First-principles data

formula  symmetry  method  enthalpy of formation [eV/atom]
Ag2Al2SSe3  C2  MACE-MPA-0 (machine-learned potential)  -0.66
2H-AgAlO2  -  r2SCAN  -2.23
Si2GeC  Cm  PBEsol  0.30
La3Sb2Se  P-3m1  TM  -1.57